Computed values

compound, case, method, remark, result
gaseous ZrCl3(Me-amd), "name: trichloro(N,N'-dimethylacetamidinato)zirconium", ωB97M-V without VV10//ωB97X-D3(BJ), -, μ 6.99 D
gaseous [Al(vinyl)Cl2]2, -, PBE0-D3(BJ), -, "electric dipole moment 0.03 D; HOMO energy, E_HOMO -8.26 eV; calculated HOMO/LUMO gap, ΔE_H-L 7.04 eV; ZPE correction to the electronic energy 241.6 kJ/mol; standard molar entropy at 298 K 518 J/(mol K); harmonic wavenumber of the strongest infrared band 499 cm^-1"
gaseous SbEt3, name: triethylantimony, ωB97M-V without VV10//ωB97X-D3(BJ), -, μ 0.83 D
single gas-phase pair of neutral Co and Kr atoms, "lowest electronic state located, positive if the negative end points away from Kr", scalar-relativistic r²SCAN, -, electric dipole moment at an internuclear distance of 1.2 Å -1.06 D; electric dipole moment at an internuclear distance of 1.3 Å -1.39 D; electric dipole moment at an internuclear distance of 1.4 Å -1.20 D; electric dipole moment at an internuclear distance of 1.5 Å -0.87 D; electric dipole moment at an internuclear distance of 1.6 Å -0.44 D; electric dipole moment at an internuclear distance of 1.8 Å 0.96 D
gaseous AlH2(OSiMe3), name: dihydrido(trimethylsiloxo)aluminium, ωB97M-V without VV10//ωB97X-D3(BJ), -, μ 0.56 D
single gas-phase pair of neutral Sc and Sr atoms, "lowest electronic state located, positive if the negative end points away from Sr", scalar-relativistic r²SCAN, -, electric dipole moment at an internuclear distance of 1.2 Å 0.11 D; electric dipole moment at an internuclear distance of 1.3 Å 0.13 D; electric dipole moment at an internuclear distance of 1.4 Å 0.21 D; electric dipole moment at an internuclear distance of 1.5 Å 0.34 D; electric dipole moment at an internuclear distance of 1.6 Å 0.56 D; electric dipole moment at an internuclear distance of 1.8 Å 1.26 D
"gaseous ZnC5H13NO, the monomer of Zn4(dmae)4(Me)4", "from the crystal with space group P42/n, 2 formula units per primitive cell", rev-vdW-DF2, -, dipole moment μ 4.01 D; lowest ω_harm 25 cm^-1
gaseous Au(CNtBu)(CF3) (CF3 has SMILES F[C-](F)F), "from the crystal with space group P21/c, 8 formula units per primitive cell, an ordered model of a disordered crystal", rev-vdW-DF2, -, dipole moment μ 11.81 D; average Au–C bond length 2.012 Å
gaseous GaMe(OH)2, -, PBE0-D3(BJ), -, "electric dipole moment 2.36 D; HOMO energy, E_HOMO -8.51 eV; calculated HOMO/LUMO gap, ΔE_H-L 7.74 eV; ZPE correction to the electronic energy 166.2 kJ/mol; standard molar entropy at 298 K 341 J/(mol K); harmonic wavenumber of the strongest infrared band 335 cm^-1"
gaseous SnMe2(iPr), name: isopropyldimethyltin, ωB97M-V without VV10//ωB97X-D3(BJ), -, μ 0.35 D
gaseous SbH2(vinyl), name: dihydrido(vinyl)antimony, ωB97M-V without VV10//ωB97X-D3(BJ), -, μ 0.63 D
gaseous TaCl4(OtBu), -, PBE0-D3(BJ), -, "electric dipole moment 4.89 D; HOMO energy, E_HOMO -8.38 eV; calculated HOMO/LUMO gap, ΔE_H-L 5.32 eV; ZPE correction to the electronic energy 344.1 kJ/mol; standard molar entropy at 298 K 521 J/(mol K); harmonic wavenumber of the strongest infrared band 1068 cm^-1"
gaseous GaMe2F, -, PBE0-D3(BJ), -, "electric dipole moment 2.90 D; HOMO energy, E_HOMO -8.04 eV; calculated HOMO/LUMO gap, ΔE_H-L 7.39 eV; ZPE correction to the electronic energy 192.8 kJ/mol; standard molar entropy at 298 K 348 J/(mol K); harmonic wavenumber of the strongest infrared band 641 cm^-1"
gaseous GaMe2(SiMe3), name: dimethyl(trimethylsilyl)gallium, ωB97M-V without VV10//ωB97X-D3(BJ), -, μ 0.40 D
single gas-phase pair of neutral Br and Re atoms, "lowest electronic state located, positive if the negative end points away from Re", scalar-relativistic r²SCAN, -, electric dipole moment at an internuclear distance of 0.35 Å -1.41 D; electric dipole moment at an internuclear distance of 0.4 Å 0.43 D; electric dipole moment at an internuclear distance of 0.45 Å 0.16 D; electric dipole moment at an internuclear distance of 0.5 Å -3.87 D; electric dipole moment at an internuclear distance of 0.6 Å -3.68 D; electric dipole moment at an internuclear distance of 0.7 Å -3.07 D
gaseous Cu(mmp)2, mmp: 1-methoxy-2-methyl-2-propoxo, PBE0-D3(BJ), -, "electric dipole moment 0.80 D; HOMO energy, E_HOMO -6.10 eV; calculated HOMO/LUMO gap, ΔE_H-L 4.46 eV; ZPE correction to the electronic energy 836.9 kJ/mol; standard molar entropy at 298 K 578 J/(mol K); harmonic wavenumber of the strongest infrared band 1001 cm^-1"
gaseous Ge(OH)4, name: tetrahydroxygermane, ωB97M-V without VV10//ωB97X-D3(BJ), -, μ 0.05 D
gaseous SiCl(NH2)3, -, PBE0-D3(BJ), -, "electric dipole moment 2.43 D; HOMO energy, E_HOMO -7.21 eV; calculated HOMO/LUMO gap, ΔE_H-L 6.79 eV; ZPE correction to the electronic energy 214.4 kJ/mol; standard molar entropy at 298 K 355 J/(mol K); harmonic wavenumber of the strongest infrared band 1570 cm^-1"
gaseous Mo((CH3)3CNH)F5, -, ωB97X-D3(BJ), -, dipole moment μ 5.87 D
single gas-phase pair of neutral Mn and Nb atoms, "lowest electronic state located, positive if the negative end points away from Nb", scalar-relativistic r²SCAN, -, electric dipole moment at an internuclear distance of 0.25 Å 5.68 D; electric dipole moment at an internuclear distance of 0.3 Å 3.43 D; electric dipole moment at an internuclear distance of 0.35 Å 2.81 D; electric dipole moment at an internuclear distance of 0.4 Å 1.60 D; electric dipole moment at an internuclear distance of 0.45 Å -0.09 D; electric dipole moment at an internuclear distance of 0.5 Å -1.02 D
gaseous Mo(NtBu), name: (tert-butylimido)molybdenum, ωB97M-V without VV10//ωB97X-D3(BJ), a ground state's spin is unsure, μ 0.58 D
gaseous CHF2, name: difluoromethyl radical, ωB97M-V without VV10//ωB97X-D3(BJ), -, μ 1.37 D
an isolated pair of neutral K and Tl atoms, "lowest electronic state found, positive if the Tl end is positive", scalar-relativistic r²SCAN, -, electric dipole moment at an internuclear distance of 0.3 Å 3.09 D; electric dipole moment at an internuclear distance of 0.35 Å 3.25 D; electric dipole moment at an internuclear distance of 0.4 Å 2.34 D; electric dipole moment at an internuclear distance of 0.45 Å -0.88 D; electric dipole moment at an internuclear distance of 0.5 Å -2.23 D; electric dipole moment at an internuclear distance of 0.6 Å -4.02 D
gaseous La(dmp)3, dmp: 3-dimethylaminopropyl, PBE0-D3(BJ), -, "electric dipole moment 3.09 D; HOMO energy, E_HOMO -4.58 eV; calculated HOMO/LUMO gap, ΔE_H-L 4.22 eV; ZPE correction to the electronic energy 1303.1 kJ/mol; standard molar entropy at 298 K 720 J/(mol K); harmonic wavenumber of the strongest infrared band 2971 cm^-1"